lead tin mercury sulfide (Pb<sub>2</sub>Sn<sub>2</sub>HgS<sub>5</sub>) (No. 8) was studied in HSE, where its volume equals 26 Å³ per atom.

Within GGA-PBEsol, TaNb<sub>2</sub>TiCo<sub>8</sub> intermetallic (No. 156) is found to have a density of states within about 0.4 eV of the Fermi level of 1.420 states/eV per atom, a spin polarisation near the Fermi level of -7.29 %, a shear modulus (Hill average) of 103.5 GPa, a Young's modulus (Hill average) of 272.4 GPa, an elastic constant C11 of 411.2 GPa and an elastic constant C12 of 153.3 GPa.

Within rev-vdW-DF2, zirconium niobium palladium antimonide (ZrNbPd<sub>12</sub>Sb<sub>2</sub>) (No. 139) (remark: doubtful: it includes the strain energy of another functional's geometry) is found to have a formation energy of -0.5 eV per atom.

PtAu<sub>15</sub> intermetallic (No. 187) was studied in HSE (remark: doubtful: it includes the strain energy of another functional's geometry), where its formation energy equals 0.0 eV per atom.